Mn$_3$Co (Pm-3m, No. 221) by LDA (remark: doubtful) -> calculated band-gap energy 0.00 eV
RbAlSbH (P3m1, No. 156) by r²SCAN -> lowest q = 0 optical phonon frequency ν$_{opt}$ (minus sign if imaginary) 74.53 cm⁻¹, average ε$_∞$ 6.283, long-wavelength refractive index n$_∞$ averaged over polarisation directions 2.507, birefringence n$_∥$ − n$_⊥$ relative to the optic axis -0.647
InGa$_6$P$_5$As$_2$ (R3m, No. 160) by PBEsol -> heat of formation -0.33 eV atom⁻¹
Sn$_2$NiF$_6$ (P-3, No. 147) by LDA (remark: doubtful: it includes the strain energy of another functional's geometry) -> heat of formation -2.10 eV atom⁻¹
ordered Hf$_{0.75}$Ti$_{0.25}$Se$_2$ (C2/m, No. 12) by PBEsol -> heat of formation -1.13 eV atom⁻¹
VMo$_3$ (Fm-3m, No. 225), constrained to the NbMo$_3$ lattice by MS0 -> density of states within about 0.2 eV of the Fermi energy 0.560 states/eV per atom, avg. Fermi velocity v$_F$ 6.462 10⁵ m/s
indium bismuthide (InBi) (P4/nmm, No. 129), (001) in-plane biaxial strain of +2.4% by rev-vdW-DF2 -> avg. Fermi velocity v$_F$ 6.462 10⁵ m/s, half-trace of the in-plane stress tensor (compression negative) 1.148 GPa
ScSbSeTe$_2$ (C2/m, No. 12) by r2SCAN+D3(BJ) -> hole conductivity effective mass (directional harmonic mean) 0.399 m_e